PBEsol gives the neutral oxygen interstitial (O_i) in Mg3Zn5S4Se4 (space group Pm, monoclinic) (pure-element reservoirs, 32-atom supercell) an E_f of -0.87 eV.
r²SCAN gives a neutral arsenic vacancy (V_As) (site 3 of 3) in In3Ga3PAs5 (space group R3, rhombohedral) (pure-element reservoirs, 24-atom supercell) (remark: doubtful: it includes the strain energy of another functional's geometry) an E_f of 3.35 eV.
PBEsol+D3 predicts that a neutral nitrogen self-interstitial (N_i) in GaAlN2 (gallium aluminum nitride) (space group R-3m, rhombohedral) (pure-element reservoirs, 32-atom supercell) (remark: doubtful: it includes the strain energy of another functional's geometry) has an E_f of 4.34 eV.
PBE gives a neutral magnesium vacancy (V_Mg) (3-fold site) in Mg2Sn2As3 (magnesium tin arsenide) (space group R3m, rhombohedral) (pure-element reservoirs, 28-atom supercell) an E_f of 1.13 eV.
PBE+D3 gives a neutral carbon-on-silicon antisite defect (C_Si) (site 4 of 5) in SnSi5C6 (space group P3m1, trigonal) (pure-element reservoirs, 48-atom supercell) (remark: doubtful: it includes the strain energy of another functional's geometry) an E_f of 4.12 eV.
SevenNet-l3i5 (machine-learned potential) predicts that a neutral W vacancy in W2MoSi6 (space group C2/m) (27-atom cell, from the pure elements) has an E_f of 2.92 eV.
PET-MAD-S 1.6 (machine-learned potential) gives a neutral tin vacancy (V_Sn) in zinc-blende SnGe (32-site supercell, μ_Sn at the Sn-rich limit) an E_f of 2.92 eV.
r²SCAN predicts that a neutral Si interstitial in Sn2GeSi5 (space group Pm) (32-atom cell, from the pure elements) (remark: doubtful: it includes the strain energy of another functional's geometry) has an E_f of 3.10 eV.
PBE predicts that a neutral hafnium vacancy (V_Hf) in Hf2Ge (hafnium germanide) (space group I4/mcm, tetragonal) (24-site supercell, μ_Ge at the Ge-rich limit) has an E_f of 2.95 eV.
PBEsol predicts that a neutral germanium vacancy (V_Ge) (site 6 of 6) in Ge3C (space group P3m1, trigonal) (32-site supercell, μ_Ge at the Ge-rich limit) (remark: doubtful: a label or description may not fit the structure that was computed) has an E_f of -0.45 eV.
PBE+rVV10L gives a neutral indium-on-aluminum antisite defect (In_Al) (site 2 of 4) in In2Al4NAs5 (space group P3m1, trigonal) (pure-element reservoirs, 36-atom supercell) (remark: doubtful: it includes the strain energy of another functional's geometry) an E_f of 0.79 eV.
PET-OMat-S (machine-learned potential) gives a neutral Si vacancy (site 3 of 4) in LaTi3Si4 (space group Pm) (32-atom cell, from the pure elements) an E_f of 2.67 eV.
PBE gives a neutral arsenic-on-sulfur antisite defect (As_S) (site 4 of 4) in aktashite (Cu6Hg3As4S12) (pure-element reservoirs, 25-atom supercell) an E_f of 0.91 eV.
r²SCAN gives a neutral cadmium-on-arsenic antisite defect (Cd_As) (8-fold site) in RbCd4As3 (rubidium cadmium arsenide) (space group R-3m, rhombohedral) (pure-element reservoirs, 32-atom supercell) an E_f of 1.27 eV.
LDA predicts that a neutral molybdenum vacancy (V_Mo) in HfMoN2 (hafnium molybdenum nitride) (space group P-6m2, hexagonal) (pure-element reservoirs, 32-atom supercell) (remark: doubtful: it includes the strain energy of another functional's geometry) has an E_f of 0.66 eV.
revPBE+D3(BJ) predicts that a neutral silicon vacancy (V_Si) (site 2 of 4) in SnSi4C5 (space group P3m1, trigonal) (pure-element reservoirs, 40-atom supercell) (remark: doubtful: it includes the strain energy of another functional's geometry) has an E_f of 6.89 eV.
PET-OMat-S (machine-learned potential) gives a neutral Ti vacancy in rock-salt TiN (space group Fm-3m) (32-atom cell, N-rich) an E_f of -0.21 eV.
PBEsol predicts that a neutral cobalt-on-germanium antisite defect (Co_Ge) in Co4GeSi3 (space group R3, rhombohedral) (pure-element reservoirs, 32-atom supercell) has an E_f of 1.31 eV.
PET-MAD-S 1.6 (machine-learned potential) gives a neutral rubidium vacancy (V_Rb) in intermetallic Cs2Rb (space group Fmmm, orthorhombic) (27-site supercell, μ_Rb at the Rb-rich limit) (remark: doubtful: it relaxed to a cell whose proportions differ from the given one's by over 8%) an E_f of 0.19 eV.
PET-OMAD-S (machine-learned potential) predicts that a neutral scandium-on-niobium antisite defect (Sc_Nb) in ScNbB2 (scandium niobium boride) (space group Pmc21, orthorhombic) (pure-element reservoirs, 32-atom supercell) has an E_f of 0.65 eV.
optB88-vdW predicts that a neutral tellurium-on-molybdenum antisite defect (Te_Mo) in WMoTe4 (tungsten molybdenum telluride) (space group P-6m2, hexagonal) (pure-element reservoirs, 24-atom supercell) (remark: doubtful: it includes the strain energy of another functional's geometry) has an E_f of 3.63 eV.
PBE+D3(BJ) gives a neutral selenium vacancy (V_Se) in WSSe (space group P-6m2, hexagonal) (pure-element reservoirs, 24-atom supercell) an E_f of 2.84 eV.
PET-OMat-S (machine-learned potential) gives a neutral Hg vacancy in Mg6HgSn (space group P4/mmm) (32-atom cell, from the pure elements) an E_f of 1.36 eV.
PBEsol gives a neutral ruthenium-on-silicon antisite defect (Ru_Si) in Ru4Ge3Si (space group R3, rhombohedral) (pure-element reservoirs, 32-atom supercell) an E_f of 2.83 eV.
r2SCAN+rVV10 gives a neutral Sn-on-Se antisite in Sn2GeSeTe2 (space group P3m1) (24-atom cell, from the pure elements) (remark: doubtful: it includes the strain energy of another functional's geometry) an E_f of 1.48 eV.
PBE gives a neutral nitrogen vacancy (V_N) (next to 4 Nb and 2 Ti) in Ti3NbN4 (titanium niobium nitride) (space group P4/mmm, tetragonal) (pure-element reservoirs, 32-atom supercell) an E_f of 1.43 eV.
r2SCAN+rVV10 gives a neutral tungsten vacancy (V_W) (6-fold site) in HfWN2 (hafnium tungsten nitride) (space group P3, trigonal) (pure-element reservoirs, 36-atom supercell) (remark: doubtful: it includes the strain energy of another functional's geometry) an E_f of 3.14 eV.
PET-OMat-S (machine-learned potential) predicts that a neutral silicon-on-tantalum antisite defect (Si_Ta) in Ta2NbSi6 (tantalum niobium silicide) (space group C222, orthorhombic) (pure-element reservoirs, 36-atom supercell) has an E_f of 4.38 eV.
PBE+D3(BJ) gives a neutral sulfur vacancy (V_S) (site 1 of 2) in 3R-moly disulfide (space group R3m, rhombohedral) ((0001) biaxial strain ε = +1.5%, 36-atom cell, Mo-rich limit) an E_f of 1.84 eV.
MACE-MPA-0 (machine-learned potential) predicts that a neutral molybdenum-on-tellurium antisite defect (Mo_Te) (site 3 of 3) in Mo2SeTe3 (space group P3m1, trigonal) (pure-element reservoirs, 24-atom supercell) (remark: doubtful: it includes the strain energy of another functional's geometry) has an E_f of 3.12 eV.
PW91 gives a neutral indium-on-arsenic antisite defect (In_As) in InAlAsSb (space group R3m, rhombohedral) (pure-element reservoirs, 28-atom supercell) (remark: doubtful: it includes the strain energy of another functional's geometry) an E_f of 0.96 eV.
MACE-MPA-0 (machine-learned potential) gives a neutral Mg vacancy in MgHgSe2 (space group Cm) (under +2% of biaxial strain in the (10-10) plane ({211} on the underlying cubic axes), 36-atom cell, from the pure elements) an E_f of 3.21 eV.